- B2 RuTi: LDA electronic density of states near the Fermi level (within about 0.2 eV) 0.276 states/eV per atom, Fermi velocity averaged over the Fermi surface 6.655 10⁵ m/s
- WC-type niobium mononitride, (0001)-plane biaxial strain: +2%: rSCAN electronic density of states near the Fermi level (within about 0.2 eV) 0.095 states/eV per atom
- tetragonal Cd2Na4CS2 (P4/mmm): PBE electronic density of states near the Fermi level (within about 0.2 eV) 0.400 states/eV per atom
- trigonal Al2GaSrAs (P3m1): LAK electronic density of states near the Fermi level (within about 0.2 eV) 0.165 states/eV per atom
- tetragonal GaAgY2 (P4/mmm): WC electronic density of states near the Fermi level (within about 0.2 eV) 0.657 states/eV per atom, Fermi velocity averaged over the Fermi surface 3.479 10⁵ m/s
- tetragonal AlBiTi2O6 (P4/mmm), at a pressure of 10 GPa: SCAN electronic density of states near the Fermi level (within about 0.2 eV) 0.084 states/eV per atom
- hexagonal Al6CuIr (P-6m2), at a pressure of 7.5 GPa: PBEsol electronic density of states near the Fermi level (within about 0.2 eV) 0.316 states/eV per atom
- monoclinic PtVTe4 (C2/m), -0.75% uniaxial deformation along [001]: PBE+D3(BJ) electronic density of states near the Fermi level (within about 0.2 eV) 0.554 states/eV per atom, spin polarization ratio near the Fermi energy 44.08 %, largest atomic spin magnetic moment 1.448 μB, strain energy 0.250 meV atom⁻¹, uniaxial tensile stress (negative in compression) -0.396 GPa